First-principles data

r²SCAN+rVV10 predicts that a free-standing rhombohedral (R3) HfO$_{2}$(111) slab with 5 cation layers (indexed on a 5.1 × 5.1 × 5.1 Å cell, with 1 × (OH⁻ added on the positive face and H⁺ added on the negative face) per 44 Å² cell, faces named by its polarization as cut) (remark: not checked against measurements; the film left that phase as it relaxed, and what it became depends on the search; sensitive to the arrangement of H; the k-mesh can miss a band edge) has an ionisation energy (polarization's positive face) of 6.58 eV, an ionisation energy (polarization's negative face) of 6.04 eV, an electron affinity (polarization's positive face) of 2.19 eV, an electron affinity (polarization's negative face) of 1.65 eV and a calculated band gap (counting any surface states) of 4.39 eV. DFT-PBEsol gives Re migration by the vacancy mechanism in hcp Ru in P63/mmc (path: the lowest for long-range travel, on Ru's site, paired with a vacancy of Ru) (remark: a rival form or path lies close; this method missed its lab check) a migration volume (positive if pressure raises the barrier) of 2.5 Å³, a slope of the migration barrier with tensile biaxial strain in the (001) plane of -89 meV/%, a slope of the migration barrier with tensile strain under uniaxial stress along [100] (minimum over orientations) of -64 meV/% and a slope of the migration barrier with tensile strain under uniaxial stress along [100] (maximum over orientations) of 27 meV/%. DFT (r2SCAN) predicts that an In atom (with a share of the trapped electrons; neighbours O at 2.09, 2.18, 2.26 and 2.38 Å; nearest metal In at 2.84 Å; 1.64 Å from the defect) at an O vacancy holding one H (charge -1; as H on metal; the missing O was bonded to 3 In; nearest metals In at 1.6 Å, In at 1.9 Å, In at 2.1 Å, Zn at 3.0 Å and Zn at 3.3 Å) in amorphous InGaZnO$_{4}$ with a low mass density of 4.75 g cm⁻³ (remark: a learned potential made the glass; it may ionize in a larger cell; metals trap two of the electrons, and in HSE06 such forms are almost never as stable as charge +1) has a gain of s electrons in the atom's sphere (relative to the same atom without the defect) of 0.12. PBEsol + Boltzmann transport predicts that SnNi$_{3}$ in Pmmn, #59 (in the setting with a < b) (remark: the same calculation in r2SCAN missed its lab check) has a phonon-limited resistivity at 673 K (along a) of 15.7 μΩ cm, a phonon-limited resistivity at 673 K (along b) of 21.9 μΩ cm, a phonon-limited resistivity at 673 K (along c) of 17.6 μΩ cm and a phonon-limited resistivity at 673 K (averaged over directions) of 18.0 μΩ cm. RPBE//rev-vdW-DF2 predicts that NH$_{2}$ on the (110) surface of molybdenum precovered with 1.1 C$_{6}$H$_{6}$ species per nm² (surface cell area 1.75 nm²) (remark: the same calculation in rev-vdW-DF2 missed its lab check on clean surfaces) has a formation energy (against NH3(g) and H2(g)) of -0.66 eV. ωB97M-V//ωB97X-D3(BJ) gives gaseous SiF(OEt) (name: ethoxofluorosilicon) (remark: not checked against measurements) a vertical ionization energy of 10.07 eV and an adiabatic ionization energy of 9.39 eV. LAK on r²SCAN geometries predicts that an In atom (bonded to 6 O; 2.60 Å from the defect) at interstitial H (charge +1; as a hydroxyl; nearest metals In at 2.6 Å, In at 2.6 Å, In at 2.7 Å, Ga at 2.8 Å and Ga at 2.9 Å) in amorphous In-Ga-Zn-O (In:Ga:Zn = 3:1:2) (remark: such values missed their lab check, which had only other elements; a learned potential made the glass) has a quadrupole coupling C_Q of ¹¹⁵In of 214 MHz. DD-PBE0 on HSE06 geometries predicts that a B-on-Si substitution in beta-Si$_{3}$N$_{4}$ (charge 0, spin 1/2, about Cs symmetry, nucleus: Si with 4 N at 1.72 to 1.81 Å, 1.81 Å from the atom with the most spin, mean of 2 alike) (remark: the isotropic part lacks core polarization) has an isotropic ²⁹Si hyperfine coupling a of 27.1 MHz and an axial ²⁹Si hyperfine coupling b (A∥ = a + 2b) of 0.28 MHz. HSE06 ΔSCF on r²SCAN geometries gives Cl on O's site next to a vacancy of O in monoclinic ZrO2 in P21/c (charge +3, on the O site with 3 Zr at 2.05 to 2.16 Å, atom: Zr with 5 O at 2.00 to 2.18 Å and 1 Cl at 2.51 Å, 2.4 Å from the defect) (remark: such values missed their lab check, which had only other elements) a core-level Zr 3d binding-energy shift (relative to the perfect crystal) of 0.78 eV. LDA on r²SCAN+rVV10 geometries gives a vacancy of N at the 180° domain wall on (10-10) in wurtzite AlN (the zigzag inversion boundary IDB*, charge +1, one defect per 93 Å² of wall, wall moving held flat) (remark: not checked against measurements) a barrier for the same area of wall without the defect of 2.976 eV. r²SCAN with HSE06 band edges + a hydrogenic model with r²SCAN's band mass gives a Ta-on-C substitution in 3C-SiC in F$\bar{4}$3m, #216 (remark: spin-orbit coupling matters here, and is left out; less sure for a partly filled d or f shell) a transition level above valence band (+1/0) of 2.19 eV and a transition level below conduction band (+1/0) of 0.04 eV. transition-state theory on ωB97M-V//r²SCAN+rVV10 predicts that bis(ethylcyclopentadienyl)ruthenium adsorbed on a full inhibitor layer of HCOOH (bound by HCOOH + OH* → CHO2* + H2O; 4.1 per nm²) on amorphous SiO2 with 4.1 OH per nm² (1.45 nm² cell, gas at 10 Pa) (remark: not checked against measurements; one patch of a glass that a learned potential made; the slab has a lower form; with estimated vibrations) has a log10 of the equilibrium fractional coverage by the intact molecule, ignoring reactions (250 °C) of -6.1.